{"formula": "wurtzite-derived Mg2PN3", "case": "Pd at the Mg position, 1 in every 12 substituted", "xc": "HSE06", "ΔE_sub [eV]": 4.11}
{"formula": "cinnabar-type cadmium(II) telluride", "case": "Al at the Cd position, 1 in every 12 substituted", "xc": "r2SCAN", "remark": "doubtful", "ΔE_sub [eV]": 1.04}
{"formula": "(001)-oriented Sr8MgIn2 surface", "sg": "No. 71", "case": "16.1-Å-thick slab", "xc": "PBEsol", "density of states within about 0.2 eV of the Fermi energy [states/eV per atom]": 0.747}
{"formula": "(100)-oriented BaPd2Al surface", "sg": "No. 59", "case": "4.3-Å-thick slab", "xc": "PBEsol", "work function Φ [eV]": 3.23}
{"formula": "Sr4BiBr5", "sg": "No. 12", "xc": "r2SCAN+D4", "formation energy per atom [eV atom⁻¹]": -2.22}
{"formula": "Ga6AlN3P4", "sg": "No. 160", "case": "neutral Al-on-Ga antisite (site 2 of 6), 42-atom cell, μi = μi(pure element)", "xc": "LDA", "remark": "doubtful: it includes the strain energy of another functional's geometry", "ΔEf [eV]": -0.31}
{"formula": "(100)-oriented V3C surface", "sg": "No. 59", "case": "10.4-Å-thick slab", "xc": "HSE06", "density of states within about 0.2 eV of the Fermi energy [states/eV per atom]": 0.609}
{"formula": "ordered AgGaS1.5Te0.5", "sg": "No. 5", "case": "As at the S position (site 1 of 2), 1 in every 12 substituted", "xc": "r2SCAN", "remark": "doubtful", "total spin moment per cell [μ_B]": 0.332, "highest spin moment of any atom [μ_B]": 0.086}
{"formula": "Sn2Si4C3Ge3", "sg": "No. 1", "case": "neutral Si-on-Sn antisite (next to 1 C), 24-atom cell, μi = μi(pure element)", "xc": "r2SCAN+SOC", "remark": "doubtful: it includes the strain energy of another functional's geometry", "ΔEf [eV]": -0.93}
{"formula": "Li4SrBi2", "sg": "No. 166", "xc": "r2SCAN+rVV10", "conduction-band effective mass [m0]": 0.34}
{"formula": "Pd5BiSe2", "sg": "No. 139", "case": "freestanding sheet, 1-layer slab", "xc": "rVV10", "work function Φ [eV]": 4.79}
{"formula": "ordered Sr0.5Ca1.5Ge", "sg": "No. 26", "xc": "r2SCAN", "lattice parameter along the a axis [Å]": 4.894, "length of lattice vector b [Å]": 9.054, "unit cell dimension c [Å]": 7.910, "calculated density [g/cm3]": 3.346, "average nearest-neighbor distance [Å]": 3.058, "closest atom–atom distance [Å]": 2.978}
{"formula": "LaPt6Ge3Si", "sg": "No. 187", "case": "Au at the Pt position (11-fold site), 1 in every 18 substituted", "xc": "PBEsol", "ΔE_sub [eV]": 1.14}
{"formula": "(110)-oriented V2RhPt3 surface", "sg": "No. 25", "case": "6.6-Å-thick slab", "xc": "r2SCAN", "work function Φ [eV]": 5.15}
{"formula": "(110)-oriented IrCu surface", "sg": "No. 129", "case": "7.7-Å-thick slab", "xc": "PET-OMat-S (machine-learned potential)", "surface energy γ [J/m^2]": 2.40}
{"formula": "YHfP2", "case": "film, in (11-20) orientation,, ≈8-Å-thick layer with the outermost Y substituted by Dy, indices in the ordered crystal's lattice basis", "xc": "PBEsol", "total magnetic moment per atom [μB/atom]": 0.57}